- cobalt (Co), (111)-oriented slab, roughly 8 Å in thickness, outermost Co sites occupied by Rh: PBE+rVV10L density of states within about 0.2 eV of the Fermi level 1.469 states/eV per atom, spin polarisation near the Fermi level -35.52 %, largest spin moment on one atom 1.817 μB
- HfGa in P-6m2: r²SCAN density of states within about 0.2 eV of the Fermi level 0.978 states/eV per atom, mean Fermi velocity 4.193 10⁵ m/s
- TaSiC₂ in #160: r²SCAN density of states within about 0.2 eV of the Fermi level 0.362 states/eV per atom, mean Fermi velocity 3.785 10⁵ m/s
- vanadium dioxide(R), (001) surface, film thickness 7.0 Å: GGA-PBEsol density of states within about 0.2 eV of the Fermi level 0.472 states/eV per atom, spin polarisation near the Fermi level 81.25 %, largest spin moment on one atom 0.916 μB
- δ-Al₃Ni₂: GGA-PBEsol density of states within about 0.2 eV of the Fermi level 0.263 states/eV per atom
- SbGaSe₂Te in #160: PBE+D3(BJ) density of states within about 0.2 eV of the Fermi level 0.163 states/eV per atom
- PtNiGe₂ in #11, (010) surface, film thickness 7.2 Å: LDA density of states within about 0.2 eV of the Fermi level 0.516 states/eV per atom
- nickel arsenide (NiAs), (112̄0)-oriented slab, with a thickness of about 7 Å: GGA-PBEsol density of states within about 0.2 eV of the Fermi level 0.604 states/eV per atom
- Y₂Al₃As₂ in #12: LDA density of states within about 0.2 eV of the Fermi level 0.329 states/eV per atom
- TiSnSe₄ in #10, freestanding sheet, 1 ML: PBE+D3(BJ) density of states within about 0.2 eV of the Fermi level 0.214 states/eV per atom
- 2H-TaS2 in P63/mmc: LDA density of states within about 0.2 eV of the Fermi level 0.763 states/eV per atom
- IrPdSi2 in Pmn21, (010) surface, 10.8 Å film: r2SCAN+rVV10 density of states within about 0.2 eV of the Fermi level 0.517 states/eV per atom
- Ti₃Cu₂Al in #59, (010) surface, film thickness 16.7 Å: LDA density of states within about 0.2 eV of the Fermi level 0.819 states/eV per atom
- NbSnS₄ in #10, freestanding sheet, 1 ML: LDA density of states within about 0.2 eV of the Fermi level 0.451 states/eV per atom
- ditantalum nitride (Ta₂N) in #164: GGA-PBEsol density of states within about 0.2 eV of the Fermi level 0.387 states/eV per atom, mean Fermi velocity 6.509 10⁵ m/s
- TiMoN2, (10-10) film, about 7 Å thick, with P for the outermost N: GGA-PBE density of states within about 0.2 eV of the Fermi level 0.644 states/eV per atom
- monoclinic Nb6C5 in C2/m, (110) surface, 9.1 Å film: GGA-PBE density of states within about 0.2 eV of the Fermi level 0.517 states/eV per atom
- B2 RhAl in Pm-3m, (110) surface, 6.4 Å film: GGA-PBEsol density of states within about 0.2 eV of the Fermi level 0.482 states/eV per atom
- FeNiB2 in Pmn21, (100) surface, 9.2 Å film: BLYP (remark: doubtful) density of states within about 0.2 eV of the Fermi level 0.401 states/eV per atom
- Mg₂AuCd in #225: GGA-PBEsol density of states within about 0.2 eV of the Fermi level 0.283 states/eV per atom, mean Fermi velocity 12.86 10⁵ m/s
- HfCoNiSi₂ in #119: GGA-PBE density of states within about 0.2 eV of the Fermi level 0.670 states/eV per atom, spin polarisation near the Fermi level 6.68 %, largest spin moment on one atom 0.318 μB
- hcp lead in #194, (0001) surface, film thickness 14.6 Å: optB88-vdW density of states within about 0.2 eV of the Fermi level 0.698 states/eV per atom
- MoGe in #191: revPBE density of states within about 0.2 eV of the Fermi level 0.594 states/eV per atom
- Ti3MoN2 in Imm2, (010) surface, 4.2 Å film: GGA-PBE density of states within about 0.2 eV of the Fermi level 0.970 states/eV per atom
- Ti₂Ga in #194, (101̄0) surface, film thickness 11.6 Å: LDA (VWN) density of states within about 0.2 eV of the Fermi level 1.494 states/eV per atom
- Cu₂NiSn in #63, (001) surface, film thickness 6.5 Å: BLYP (remark: doubtful) density of states within about 0.2 eV of the Fermi level 0.593 states/eV per atom
- copper (Cu) in #225, (001) surface, film thickness 7.1 Å: PBE+D3(BJ) density of states within about 0.2 eV of the Fermi level 0.311 states/eV per atom
- ZrTi₅N₆ in #12, (100) surface, film thickness 19.2 Å: LDA density of states within about 0.2 eV of the Fermi level 0.430 states/eV per atom
- tin (Sn), (001)-oriented slab, roughly 9 Å in thickness, outermost Sn sites occupied by Bi: GGA-PBEsol density of states within about 0.2 eV of the Fermi level 0.556 states/eV per atom
- MgCd in Pmma, (110) surface, 4.1 Å film: LDA density of states within about 0.2 eV of the Fermi level 0.474 states/eV per atom
- Li5In4 in P-3m1, (0001) surface, 8.8 Å film: GGA-PBEsol density of states within about 0.2 eV of the Fermi level 0.277 states/eV per atom
- Ti in P6/mmm, (0001) surface, 6.5 Å film: LDA density of states within about 0.2 eV of the Fermi level 1.346 states/eV per atom